PET-MAD-S 1.6 (machine-learned potential) predicts that Fr3KBr4 in Cmmm (remark: doubtful: it relaxed to a cell whose proportions differ from the given one's by over 8%) has a volume per atom of 48 Å³ per atom.
DFT (r2SCAN) gives La2FeScSe6 in Fm-3m (on the lattice of La2FeAlSe6) (remark: doubtful) a total magnetic moment per atom of 0.1 μB/atom.